{"compound": "Ba2Cu3PdSn4", "space_group": "P-4m2", "method": "r²SCAN", "plasma frequency [eV]": 4.49, "rms Fermi velocity [×10⁵ m/s]": 6.34, "resistivity times mean free path [×10⁻¹⁶ Ω m²]": 16.3, "lowest plasma frequency [eV]": 2.56, "highest plasma frequency [eV]": 5.20, "resistivity times mean free path along best axis [×10⁻¹⁶ Ω m²]": 12.4}
{"compound": "As3GeNi4Sr2", "space_group": "P-4m2", "method": "r²SCAN", "formation energy [eV/atom]": -0.66}
{"compound": "La5OP4", "space_group": "I4", "method": "r²SCAN+rVV10", "shear modulus [GPa]": 44.3, "Young's modulus [GPa]": 110, "Poisson ratio": 0.24, "density [g/cm³]": 5.37, "hydrostatic bulk modulus [GPa]": 69.4, "universal anisotropy index": 0.65}
{"compound": "C2MnY2", "space_group": "C2/m", "method": "r²SCAN", "net magnetic moment [μB/atom]": 0.00}
{"compound": "CuGa2Ni3Zr2", "space_group": "P3m1", "method": "r²SCAN", "shear modulus [GPa]": 74.7, "Young's modulus [GPa]": 194, "Poisson ratio": 0.30, "density [g/cm³]": 8.00, "hydrostatic bulk modulus [GPa]": 158, "universal anisotropy index": 0.07}
{"compound": "cubic perovskite NdAlO3", "space_group": "Pm-3m", "method": "r²SCAN", "field gradient Vzz (Nd) [×10²¹ V/m²]": 0.00, "field gradient Vzz (Al) [×10²¹ V/m²]": 0.00, "field gradient Vzz (O) [×10²¹ V/m²]": 1.01, "field gradient's asymmetry (O)": 0.00, "quadrupole coupling size (O) [MHz]": 0.627, "highest NQR line (O) [MHz]": 0.188}
{"compound": "BaPtCuZn", "space_group": "R3m", "method": "r²SCAN", "field gradient Vzz (Ba) [×10²¹ V/m²]": -15.3, "field gradient's asymmetry (Ba)": 0.00, "quadrupole coupling size (Ba) [MHz]": 87.0, "highest NQR line (Ba) [MHz]": 43.5, "field gradient Vzz (Cu) [×10²¹ V/m²]": 6.34, "field gradient's asymmetry (Cu)": 0.00}
{"compound": "GaAlS3", "space_group": "P21/m", "method": "r²SCAN+rVV10 shifted to the HSE06 gap", "refractive index at 589 nm (at 5° from c)": 2.38, "refractive index at 589 nm (along b)": 2.46, "refractive index at 589 nm (nearly perpendicular to the bc plane)": 2.47}